Calculated properties

Within RPBE on r2SCAN geometries, Mn on B's site in HfB2 [P6/mmm] (remark: not checked against measurements; may not be converged with the cell's size) is found to have a solution energy (against bulk Mn and bulk B) of 4.82 eV.
a freestanding polar orthorhombic (Pmn2_1) HfO2 (101) slab with 6 cation layers (a × b × c = 3.4 × 5.1 × 3.8 Å for indexing, each face covered with 2 H2O per 26 Å² surface cell, faces identified by the polarization of the as-cut slab) was studied in one-shot HSE06 on r2SCAN+rVV10 orbitals and geometries (remark: not checked against measurements; the film left that phase as it relaxed, and what it became depends on the search), where its excess energy per surface area (mean of both faces, relative to the crystal and free H2O at 0 K) equals -0.199 J/m² and its energy relative to the bulk monoclinic (P21/c) phase and free H2O at 0 K equals 82.0 meV per cation.
Within PBEsol on HSE06 geometries, a complex of a Ti substitutional on Al and an Y substitutional on Al in wurtzite aluminum nitride [P6_3mc] (charge 0, spin 1/2, about Cs symmetry, nucleus: Al with 4 N at 1.88 to 1.92 Å, 2.99 Å from the atom with the most spin) (remark: the isotropic part lacks core polarization) is found to have an isotropic ²⁷Al hyperfine coupling a of 27.4 MHz and an axial ²⁷Al hyperfine coupling b (A∥ = a + 2b) of 0.75 MHz.
A Si interstitial in molybdenum disilicide [I4/mmm] (in an interstitial hole (non-split), lowest formation energy among the sites found) was studied in r2SCAN + dilute-defect thermodynamics with r2SCAN vibrations (remark: not checked against measurements; may not be converged with the cell's size), where its log10 of the equilibrium concentration per lattice site at 400 °C (stoichiometric crystal) equals -35.4, its log10 of the equilibrium concentration per lattice site at 400 °C (0.2 at.% excess Mo) equals -46.3 and its log10 of the equilibrium concentration per lattice site at 400 °C (0.2 at.% excess Si) equals -28.1.
polar orthorhombic (Pca21) HfO2 with La on 12.5% of the cation sites and F on 6.25% of the anion sites (stress-free, one quasi-random Hf28La4O60F4 cell, single domain, axis 1 the long one and 3 along the polarization as counted from fluorite) was studied in HSE06 (remark: not checked against measurements), where its piezoelectric constant e33 equals -1.14 C/m², its piezoelectric constant e31 equals -2.05 C/m², its piezoelectric constant e32 equals -1.21 C/m², its piezoelectric constant e15 equals -0.34 C/m² and its piezoelectric constant e24 equals 0.45 C/m².
The band of the Al-O stretch of OH bonded to Al (mixed with the antisymmetric Al-O stretch of OH bonded to three Al; the 3rd highest in wavenumber of 3 such; one mode per cell) on a-Al2O3 (7.2 OH/nm²) (lateral cell size 1.1 nm²) was studied in rev-vdW-DF2 (remark: such values missed their lab check in r2SCAN+rVV10; one small patch, and a learned potential made the glass; less sure, as it couples to atoms that were held), where its harmonic wavenumber equals 656 cm-1.
Within r2SCAN+rVV10, a short-circuited metal-insulator-metal stack (metal: Al(111), insulator: wurtzite Al0.67Sc0.33N(0001)) (8 cation planes thick, ordered alloy with zigzag chains of the rarer cation, fcc Al strained to fit the film, abrupt single-domain model, polarized from bottom to top, with one N vacancy in the layer of cation plane 4 from the bottom, one per 55 Å², neutral cell, planes counted from the interface that the polarization points away from) (remark: not checked against measurements; an electrode reconstructed) is found to have a defect-induced band shift relative to the Fermi level in cation plane 7 of -0.19 eV and a defect-induced band shift relative to the Fermi level in cation plane 8 of -0.04 eV.
gaseous MoSF (name: fluorosulfidomolybdenum) was studied in binary-encounter-Bethe (BEB) theory on G0W0 levels//ωB97X-D3(BJ) (remark: not checked against measurements), where its total electron-impact ionization cross section at 70 eV equals 10.3 Å², its total electron-impact ionization cross section at 100 eV equals 10.0 Å², its total electron-impact ionization cross section at 200 eV equals 8.02 Å², its total electron-impact ionization cross section at 500 eV equals 4.78 Å² and its total electron-impact ionization cross section at 1000 eV equals 2.92 Å².
Hf(NEtMe)4 adsorbed on hydroxylated β-Ga2O3(010), with 5.8 terminal OH and 5.8 bridging OH per nm² (intact molecule, surface coverage 0.49 nm^-2) was studied in r2SCAN+rVV10 (remark: at best metastable, as a reacted form is lower in r2SCAN+rVV10), where its net Bader charge on the adsorbate equals 0.15 e and its vacuum level shift on adsorption equals -0.11 eV.
Within r²SCAN, an O atom (of a hydroxyl; neighbours Zn at 2.25 Å (which has 4 O), In at 2.25 Å (4 O), In at 2.40 Å (6 O); H at 0.973 Å; 0.97 Å from the defect) at interstitial H (charge -1; as a hydroxyl; nearest metals Zn at 2.5 Å, Zn at 2.7 Å, In at 2.8 Å, In at 2.8 Å and In at 2.9 Å) in a-InZnO (In:Zn = 5:1) (remark: such values missed their lab check; a learned potential made the glass; it may ionize in a larger cell; metals trap two of the electrons, and in HSE06 such forms are almost never as stable as charge +1) is found to have a quadrupole coupling C_Q of ¹⁷O of -6.43 MHz and a field-gradient asymmetry η of 0.12.
Within rev-vdW-DF2, an ordered monolayer of the carboxylic acid C3H6O2 (R-COOH → RCOO* + ½ H2, R = ethyl) on adsorbate-free Ni(111) surface (Γ = 5.5 molecules nm⁻², 2/cell) (remark: this kind of calculation missed its lab check) is found to have a monolayer thickness (from the uncoated surface's top atom to the molecules', not counting H) of 4.7 Å.
the reaction Rh(EtCp)(cod)* → Rh(EtCp)* + cod* on Rh(211) precovered with 7.9 O per nm² (1.78 nm² cell, cod: 1,5-cyclooctadiene) was studied in harmonic transition-state theory on optB88-vdW//rev-vdW-DF2 (remark: the same calculation in rev-vdW-DF2 missed its lab check on clean surfaces' barriers; the layer rearranges into a higher form than its reference, and a lower one may exist; DFT didn't follow the whole path; may be too fast, as any rise to the separated fragments isn't counted), where its log10 of the forward rate constant in s⁻¹ (200 °C) equals -2.8, its log10 of the forward rate constant in s⁻¹ (300 °C) equals 0.2, its log10 of the forward rate constant in s⁻¹ (400 °C) equals 2.3 and its log10 of the reaction probability per collision from the gas (300 °C, if the layer doesn't block it) equals -2.6.
Within DD-PBE0 on HSE06 geometries, a complex of a Sc substitutional on Si and a Ti substitutional on Si in 4H-silicon carbide [P6_3mc] (4H polytype, charge 0, spin 1/2, on the quasi-cubic site of Si and the quasi-cubic site of Si, about C1 symmetry, nucleus: Sc with 4 C at 2.08 to 2.17 Å, part of the defect, 2.17 Å from the atom with the most spin) is found to have a net spin on the atom (in its Voronoi cell) of 0.098 electrons.
Within binary-encounter-Bethe (BEB) theory on G0W0 levels//ωB97X-D3(BJ), gaseous SiF2(OtBu) (name: (tert-butoxo)difluorosilicon) (remark: not checked against measurements) is found to have an electron energy at the peak of the ionization cross section of 86 eV.
the reaction Ti(CH3)2Cp2* → Ti(CH3)Cp2* + CH3* on Si-terminated C54-TiSi2(111) precovered with 7.7 CH3 per nm² (simulation cell of 1.82 nm² in the surface plane) was studied in RPBE//rev-vdW-DF2 (remark: the surface itself rearranges), where its energy of the transition state relative to the gas-phase reactant equals 2.07 eV and its energy of the transition state less that on the clean surface, both relative to the gas equals 1.57 eV.
Within GGA-PBEsol, the band of the symmetric Mo-Si stretch of SiH bonded to four Mo (one mode per cell) at the reacting site before the step SiH2* → SiH* + H* (earlier: SiH4 dissociates at its bond to H, then the fragment gives H to the face) on bare molybdenum (110) substrate (lateral cell size 1.1 nm²) (remark: such values missed their lab check in r2SCAN+rVV10) is found to have a harmonic wavenumber of 377 cm-1.
near-interface N_O in an a-SiO2/a-InGaZnO4 stack (d = 0.8 Å from interface 1 into a-InGaZnO4, first shell 1 Ga / 1 In / 1 Si) was studied in r²SCAN (remark: one site in one model; one charge is only metastable; the glass itself may hold the carrier; includes a wider rearrangement of the stack; not converged with the cell's size; an unsure charge correction; the same calculation in HSE06 missed its lab check), where its transition level above valence band of amorphous InGaZnO4 (+5/+4) equals 2.01 eV.
Within binary-encounter-Bethe (BEB) theory on G0W0 levels//ωB97X-D3(BJ), gaseous Ni(MeCp)2 (name: bis(methylcyclopentadienyl)nickel) (remark: not checked against measurements) is found to have a peak total electron-impact ionization cross section of 33.9 Å² and an electron energy at the peak of the ionization cross section of 76 eV.
Within harmonic transition-state theory on RPBE//rev-vdW-DF2, the reaction CoCl2* → CoCl* + Cl* on Co/Si-terminated CoSi(100) precovered with 8.5 Cl per nm² (simulation cell of 1.17 nm² in the surface plane) (remark: the surface itself rearranges; the layer rearranges into a higher form than its reference, and a lower one may exist; an adsorbed state may be short-lived; the barrier may be too high, as the path starts above the reactants' lowest state; only an estimate, as no saddle converged; the reactant is unbound in this method, so this means little) is found to have a log10 of the forward rate constant in s⁻¹ (200 °C) of -1.7, a log10 of the forward rate constant in s⁻¹ (300 °C) of 0.7 and a log10 of the forward rate constant in s⁻¹ (400 °C) of 2.4.
Within PBEsol on r2SCAN geometries, Y dissolved in dimolybdenum carbide [Pbcn] (rich limits from the elemental reference phases or the onset of spontaneous vacancy formation, neglecting secondary compound phases) (remark: the same calculation in r2SCAN missed its lab check) is found to have an equilibrium activation energy of diffusion by Mo vacancies, from its most stable site (Mo-rich) of 5.45 eV and an equilibrium activation energy of diffusion by Mo vacancies, from its most stable site (C-rich) of 5.14 eV.
Nd-substituted Pbca HfO2 (antipolar orthorhombic), Nd/(all cations) = 6.25%, compensating O vacancy site fraction = 1.56% (Hf30Nd2O63 SQS supercell, one configuration, matched to the polar phase's (111) plane at 0% biaxial strain, own lowest-energy orientation) was studied in HSE06 on r2SCAN+rVV10 geometries (remark: not checked against measurements; 4f levels left out), where its highest filled level relative to the polar Pca21 film's (aligned at the anions) equals -0.08 eV and its lowest empty level relative to the polar Pca21 film's (aligned at the anions) equals 0.09 eV.
gaseous HF (name: hydrogen fluoride) was studied in G0W0@ωB97X-D3(BJ)//ωB97X-D3(BJ), where its binding energy of occupied level 1 (counted from the highest, with levels of like energy grouped) equals 16.0 eV and its binding energy of occupied level 2 (counted from the highest, with levels of like energy grouped) equals 19.9 eV.
Within ωB97M-V//ωB97X-D3(BJ), the gas-phase ion-pair formation e⁻ + SiI(NMe2)2 → SiI(NMe2)⁻ + NMe2⁺ (rearranged) + e⁻ (remark: not checked against measurements) is found to have a thermochemical threshold energy at 0 K of 7.04 eV.
gaseous SiHMeCl2 (name: dichloro(methyl)silane) was studied in binary-encounter-Bethe (BEB) theory on G0W0 levels//ωB97X-D3(BJ) (remark: not checked against measurements), where its total electron-impact ionization cross section at 12 eV equals 0.0618 Å², its total electron-impact ionization cross section at 15 eV equals 1.46 Å², its total electron-impact ionization cross section at 20 eV equals 4.76 Å², its total electron-impact ionization cross section at 30 eV equals 9.26 Å², its total electron-impact ionization cross section at 50 eV equals 12.7 Å² and its total electron-impact ionization cross section at 70 eV equals 13.2 Å².